When NaScZn4N4 (P2/m) is calculated with PBE0, the theoretical energy band gap is 2.77 eV.

We ran DFT (LDA) on the (001) surface of TiSe (Pnma) (15.7 Å film) and found that its density of electronic states g(E) within roughly 0.2 eV on either side of the Fermi level is 0.937 states/eV per atom.

When K₂AgInCl₆ (Fm3̄m) is calculated with DFT (LDA), the V/N is 26.2 Å³/atom.

When ordered Na₀.₅Li₀.₅TiO₂ (C2/m) is calculated with DFT-PBE, the average bond length from Ti to its 6 closest atoms is 2.073 Å.